Simulation summary

r²SCAN gives Ru6Ta5Hf (#65) a cell volume per atom of 16 Å^3/atom.

r²SCAN predicts that GaZnLaSr (#216) has a L* (CIELAB colour) of 86, a color coordinate a* of -4, a b* value of 0.00 and a colour coordinate C* (CIELAB) of 4.

r²SCAN predicts that γ′-V2O5 (Pnma) has a Pugh's ductility index (B/G) of 1.42, a longitudinal acoustic velocity of 4.31 km/s, a transverse acoustic velocity of 2.60 km/s, a Debye sound velocity v_D of 2.87 km/s, a Debye temperature (Θ_D) of 357 K and a minimum lattice thermal conductivity κ_min of 0.92 W/m·K.

r2SCAN shifted to the HSE06 gap predicts that RbMgBO3 (P213) has a refractive index extrapolated to infinite wavelength of 1.57, a high-frequency dielectric constant of 2.47, a refractive index at a wavelength of 589 nm of 1.58, an Abbe number V_d of 72, an E_onset (direct absorption, α = 1/μm) of 6.94 eV and a calculated absorption onset relative to the band gap of 0.75 eV.